rocksalt magnesium monoxide, Au_Mg, charge 0, spin 1/2, about D4h symmetry, nucleus: O with 5 Mg at 2.04 to 2.15 Å and 1 Au at 2.19 Å, 2.19 Å from the atom with the most spin, mean of 4 alike by HSE06 => principal component of A(¹⁷O) with the smallest absolute value -37.5 MHz, ¹⁷O A-tensor eigenvalue of intermediate magnitude -37.6 MHz, ¹⁷O HFC principal value Aii (greatest in magnitude) -97.6 MHz, core-polarization contribution to the ¹⁷O isotropic hyperfine coupling constant 16.1 MHz
monoclinic HfO2 (space group P21/c), F on O's site next to Sc on Hf's site, in its lowest form at each charge by DD-r2SCAN (remark: not checked against measurements) => (+1/0) level relative to the valence band maximum 0.72 eV, dε(+1/0)/dP, referenced to the VBM 2 meV/GPa, d(EC − ET)/dp, +1/0 level 6 meV/GPa
β-Si3N4(0001) surface with 6.0 NH2 and 6.0 NH groups per nm², Sb atom (in Cl2Sb; bonded to 2 Cl, and to N of the surface) of the adsorbed product of the step N-H* + SbCl3 → N-SbCl2* + HCl, coverage 0.67 per nm² by r2SCAN on r2SCAN+rVV10 geometries (remark: the product may have lower forms) => net Bader charge of the antimony atom in the ground state 1.59 e
copper dialuminide (CuAl2) (space group No. 140), (H_i–v_Al) defect complex by RPBE + defect scattering theory (remark: not checked against measurements) => isotropic average of the dilute-limit defect resistivity per at.% 7.38 μΩ cm per at.%
ordered Hf0.5Zr0.5O2 (space group No. 7), (Al_Hf–Y_Zr) defect complex, polar orthorhombic phase, Hf and Zr in alternate (001) planes, charge -1, spin 1/2, about C1 symmetry, nucleus: O with 1 Al at 1.98 Å, 1 Hf at 2.05 Å and 1 Zr at 2.21 Å, 2.47 Å from the atom with the most spin by PBEsol on HSE06 geometries (remark: this charge is never the stable one) => Fermi contact hyperfine coupling a_iso of ¹⁷O -18.4 MHz, A_dip(¹⁷O) (A∥ = A_iso + 2A_dip) -26.6 MHz, ¹⁷O CQ -1.96 MHz, spin-up minus spin-down electron count in the atom's Voronoi cell 0.171 electrons
tetragonal polymorph of Hf0.5Zr0.5O2 (P42/nmc) with 9.38% of its cation sites taken by La and 9.38% by V, stress-free, one quasi-random Hf13Zr13La3V3O64 cell by r2SCAN+rVV10 (remark: the tetragonal cell is distorted, and is tetragonal only on average) => mean atomic charge of La from Bader analysis 2.16 e, mean atomic charge of Hf from Bader analysis 2.73 e, mean atomic charge of Zr from Bader analysis 2.69 e, mean atomic charge of V from Bader analysis 2.32 e, mean atomic charge of O from Bader analysis -1.31 e
fcc Ir Σ9 (114)[1-10] symmetrical tilt grain boundary containing Ta, substituting for Ir, 0.8 solute atoms per nm² by PBEsol + Landauer transport (remark: the same calculation in r2SCAN missed its lab check on pure metals' clean boundaries; a lower structure may exist; may not be converged) => impurity-induced excess boundary resistance (resistance × area) 0.035 fΩ m², specific resistance (resistance × area) 0.578 fΩ m², mean reflection coefficient for electrons 54.4 %, specific Landauer conductance (per unit area) 0.9402 ×10¹⁵ S/m²
reaction Hf(CH3O)(MeCp)2(NH2)* → Hf(CH3OH)(MeCp)2(NH)* on Hf/N-terminated HfN(100) by rev-vdW-DF2 (remark: this method missed its lab check; the barrier may be far too high, as the path may not begin at the reactant's lowest pose) => energy barrier for the surface reaction from the adsorbed initial state 2.96 eV
the reaction Rh(CH2CHCH2)3(g) + 9/4 chd(g) → Rh(s) + 15/4 C6H6(g) + 21/4 H2(g), chd: 1,3-cyclohexadiene by RPBE//rev-vdW-DF2 (remark: this method missed its lab check, putting depositions too far uphill) => ΔE_elec of reaction -1.59 eV, reaction free energy at 200 °C with each gas at 1 bar -5.77 eV, reaction free energy at 300 °C with each gas at 1 bar -6.43 eV, reaction free energy at 400 °C with each gas at 1 bar -7.11 eV
amorphous indium gallium zinc oxide with an atomic ratio of In:Ga:Zn = 1:3:6, O atom (bonded to 1 Ga and 2 Zn; 3.72 Å from the defect) at interstitial H (charge +1; as a hydroxyl; nearest metals Ga at 2.4 Å, Ga at 2.5 Å, Zn at 2.6 Å, Zn at 2.7 Å and Ga at 2.9 Å) by r2SCAN (remark: such values missed their lab check; a learned potential made the glass; the sign means little, as η is near 1) => C_Q (e²qQ/h) of ¹⁷O -5.08 MHz, EFG asymmetry parameter η 0.91
4H-carborundum, (Mg_Si–N_C) defect complex, in its lowest form at each charge by r2SCAN (remark: not checked against measurements) => P_min (q = -1, EF at VBM), lowest principal value of the elastic dipole tensor Pij (P > 0 for expansion) 5.0 eV, intermediate principal value of the elastic dipole tensor (positive = expansive) for charge state -1, Fermi level at the VBM 5.8 eV, largest principal value of the elastic dipole tensor in charge state -1 with the Fermi level at the VBM (positive for lattice expansion) 7.7 eV
MoN (space group Pnma), K on Mo's site by PBEsol on r2SCAN geometries (remark: not checked against measurements; the perfect host can distort, which makes this less sure) => solution energy of K relative to bulk K and bulk Mo 4.24 eV
the gas-phase silylation Sc(N(CH3)2)3 + Si2H6 → Sc(N(CH3)2)2(SiH3) + SiH3N(CH3)2 by PW6B95-D3(BJ)//ωB97X-D3(BJ) (remark: not checked against measurements) => singlet TS enthalpy at 298 K with respect to the isolated reactants (step 1 of 2) -31.0 kJ/mol
decomposition of WOF4* to WOF3* + F* over silicon-terminated tetragonal WSi2(112) with preadsorbed iodine (5.6 atoms/nm²), 1.24 nm² cell by RPBE//rev-vdW-DF2 (remark: the surface itself rearranges; the layer has a lower arrangement that the search missed; the layer rearranges into a higher form than its reference, and a lower one may exist; may include a further rebuilding of the surface; the reactant is unbound in this method, so this means little) => energy barrier for the surface reaction from the adsorbed initial state 1.71 eV
amorphous In-Ga-Zn oxide (In:Ga:Zn = 2:1:3), O atom (bonded to 1 In and 2 Zn at 1.88 to 2.14 Å), defect-free, quenched sample 3 by r2SCAN with semicore states (remark: such values missed their lab check; a learned potential made the glass) => C_Q (e²qQ/h) of ¹⁷O 4.45 MHz
hafnium(IV) carbide (HfC) (space group No. 225), Ti solute, rich limits set by the pure elements or spontaneous vacancies, ignoring other compounds by PBEsol on r2SCAN geometries (remark: not checked against measurements) => equilibrium Ea for interstitial diffusion from the ground-state site, Hf-rich 9.20 eV, equilibrium Ea for interstitial diffusion from the ground-state site, C-rich 10.42 eV
rhodium aluminide (RhAl) (space group No. 221), in shear on (110) along [001], other stresses relaxed by r2SCAN => lowest phonon frequency on a small supercell's q-grid at shear strain γ = 14% (zone-center acoustic modes omitted, negative for an unstable mode) 3.25 THz
in-plane C_Se + V_Se pair in a suspended 2H-MoSe2 monolayer by HSE06 (remark: such sites, shapes and spins missed their lab check) => overall spin moment when the charge is -1 1 μ_B, nearest-neighbour C–Mo distance in charge state -1 1.97 Å, Bader charge of C for the defect in charge state -1 -0.98 e, nearest-neighbour C–Mo distance in charge state -2 1.92 Å, Bader charge of C for the defect in charge state -2 -1.03 e
amorphous SiO2 surface with 4.1 OH nm⁻², etch step (*O)3Si(OH) + HF(g) + HF(g) → (*O)3SiF + HF(g) + H2O(g) (HF replacing OH, with a second HF as the proton's relay), at a site where one Si atom starts bonded to O at 1.59, O at 1.61, O at 1.64, O at 1.65 Å, 1.45 nm² cell by transition-state theory on RPBE//r2SCAN+rVV10 (remark: r2SCAN+rVV10 missed its lab check on barriers; one patch of a glass that a learned potential made; one site of one small amorphous model; the surface is metastable, as it has a lower form) => log10 of the kinetic constant in s⁻¹ for the adsorbed molecule passing over the barrier at 25 °C -13.3, log10 of the kinetic constant in s⁻¹ for the adsorbed molecule passing over the barrier at 250 °C -2.4, log10 of the kinetic constant in s⁻¹ for the adsorbed molecule passing over the barrier at 600 °C 3.3
interstitial carbon near the interface of nitridated SiO2 on 4H-polytype SiC(11-20), 0.9 Å into the amorphous SiO2 from interface 2, bonded to 1 N at charge +2, bonded to 1 H + 1 O + 2 Si at charge -2 by HSE06 (remark: one site in one model; this method missed its lab check) => effective U for charge state +1 0.18 eV
A-lanthanum sesquioxide, Co_i by HSE06 (remark: a lower state may be missing; less sure for a partly filled d or f shell; r2SCAN misplaces the host's 4f levels; an unsure finite-size correction; a charge may not be stable; the carriers may be the host's own; the host's gap may be too narrow; this method missed its lab check) => (+5/+4) level relative to the valence band maximum 0.40 eV, (+5/+4) level's depth below the conduction band minimum 4.84 eV
aqueous conversion of [Pb(H3SiO4)(OH)(H2O)2] (seesaw, singlet, ligand bound by 1 O, protonated at O ×3) to [Pb(H3SiO4)(OH)(H2O)] (trigonal pyramidal, singlet, ligand bound by 1 O, protonated at O ×3), balanced by liquid water; ligand, in any protonation state: silicate by ωB97M-V/SMD//B3LYP-D4 with no outer waters (remark: not checked against measurements) => standard Gibbs energy difference (products − reactants) at 25 °C -5.8 kJ/mol
wurtzite aluminium nitride, (Li_Al–Sc_Al) defect complex, charge -1, spin 1/2, about Cs symmetry, nucleus: N with 3 Al at 1.82 to 1.85 Å and 1 Li at 1.95 Å, 3.21 Å from the atom with the most spin, mean of 2 alike by HSE06 => isotropic part of the nitrogen-14 hyperfine tensor 4.35 MHz, dipolar hyperfine coupling T of ¹⁴N (A∥ = A_iso + 2T) 2.80 MHz, spin-up minus spin-down electron count in the atom's Voronoi cell 0.052 electrons, Ns↑ − Ns↓ in the atom's PAW sphere 0.002 electrons, local p-channel spin population (PAW-sphere projection) 0.038 electrons
bare Al(111) substrate, ordered monolayer of the amine C4H11N (R-NH2 → RNH2*, R = butyl), 4.84 molecules per nm², 1 per cell by rev-vdW-DF2 => N_gauche in the tails 0 per cell, average number of molecule–surface bonds 1 per molecule, adsorbate–surface N–Al bond length 2.14 Å
CH2CHCH* → CHCHCH* + H* on the Ni/Si-terminated NiSi(010) surface (lattice parameters b < a < c) by rev-vdW-DF2 => length of the breaking C-H bond in the transition state 1.59 Å, rigid-slab imaginary frequency at the first-order saddle point, given as a positive number 1034 cm^-1, transition-state net Bader charge of the adsorbate -1.72 e, ZPE correction to Ea,fwd -0.16 eV
conversion of adsorbed BH3 and adsorbed chlorine into adsorbed BH2 and adsorbed HCl on W(110) by rev-vdW-DF2 => length of the breaking B-H bond in the transition state 1.98 Å, H-Cl bond length in the transition state (forming bond) 1.38 Å, rigid-slab imaginary frequency at the first-order saddle point, given as a positive number 262 cm^-1, transition-state net Bader charge of the adsorbate -0.85 e, ZPE correction to Ea,fwd -0.13 eV
wurtzite GaN (space group P63mc), Fe on Ga's site next to In on Ga's site, charge 0, spin 5/2, about Cs symmetry, nucleus: Ga with 4 N at 1.94 to 1.96 Å, 3.19 Å from the atom with the most spin, mean of 2 alike by HSE06 (remark: the isotropic part lacks core polarization) => gallium-69 hyperfine parameter along the principal axis of weakest coupling 4.75 MHz, intermediate-magnitude principal value of the ⁶⁹Ga hyperfine tensor 5.56 MHz, largest-magnitude principal value of the ⁶⁹Ga hyperfine tensor 8.05 MHz
(010) β-Ga2O3 hydroxylated to 5.8 bridging and 5.8 terminal OH/nm², C atom (in CH2Ga; bonded to 2 H and Ga, and to Ga of the surface) of the adsorbed product of the step O-GaMe2* → O-Ga(CH2)* + CH4 (earlier: GaMe3 binds at O-H and loses Me as CH4), coverage 0.73 per nm² by r2SCAN on r2SCAN+rVV10 geometries (remark: the product may have lower forms) => net Bader charge of the carbon atom in the ground state -0.71 e, Bader charge of C with the core hole (hole charge included) -1.30 e, screening electrons gained by the adsorbate with the core hole (Bader count, which overstates charge transfer) 0.45
amorphous indium gallium zinc oxide with an atomic ratio of In:Ga:Zn = 3:2:1, O atom (bonded to 2 In, 1 Ga and 1 Zn; 3.15 Å from the defect) at interstitial H (charge -1; as H on metal; nearest metals In at 1.8 Å, In at 1.9 Å, Zn at 3.0 Å, In at 3.2 Å and Ga at 3.2 Å) by r2SCAN (remark: not checked against measurements; a learned potential made the glass; usually not the lowest form at this charge; includes a lasting rearrangement of the glass; without the cell's charged background, about 0.2 eV higher per unit of positive charge; with the core hole its sign may differ) => O 1s XPS binding energy shift (initial-state approximation) referenced to the mean of all O sites in the defect-free film 0.24 eV, initial-state oxygen 1s core-electron binding energy minus that of the same atom without the defect 0.04 eV
amorphous In-Ga-Zn oxide (In:Ga:Zn = 2:3:1), O atom (neighbours Zn at 2.00 Å (which has 4 O), Ga at 2.05 Å (5 O), In at 2.15 Å (6 O), In at 2.32 Å (6 O)), defect-free, quenched sample 2, 1 eV broadening, energy scale calibrated to ZnO's measured peak by r2SCAN with a full core hole (remark: not checked against measurements; a learned potential made the glass) => O K-edge XANES peak height (absolute cross section, peak 1 of 3) 1.50 Mb, O K-edge XAS intensity at the top of peak 2 of 3 (as a cross section) 0.61 Mb, O K-edge absorption cross section at the 3rd of 3 peaks 0.45 Mb
Ge-O bond breaking by F⁻(aq) in SiGe modeled as a GeH(SiH3)2-OH cluster, 3 further explicit waters, etchant at 1 mol/L, associative path by ωB97M-V/SMD//B3LYP-D4 (remark: this method missed its lab check; in ωB97M-V/SMD it lies below a neighboring minimum, so is no barrier from that side) => G(TS2) − ΣG(isolated reactants) for Ge–O bond breaking with 2 H transfers at 25 °C 83.2 kJ/mol
amorphous In-Zn mixed oxide with a molar In-to-Zn ratio of 1:5, O atom (bonded to 4 Zn; to 1 In and 3 Zn without the defect; 3.93 Å from the defect) at an O vacancy with one H 3.5 Å away (charge -1; as H on metal; the missing O was bonded to 1 In and 3 Zn; the metals nearest to the vacant site are In at 1.6 Å, Zn at 1.9 Å, Zn at 2.6 Å, Zn at 2.6 Å and Zn at 3.0 Å) by HSE06 on r2SCAN geometries (remark: such values missed their lab check; a learned potential made the glass; metals trap two of the electrons, and in HSE06 such forms are almost never as stable as charge +1; includes a lasting rearrangement of the glass) => C_Q (e²qQ/h) of ¹⁷O -2.17 MHz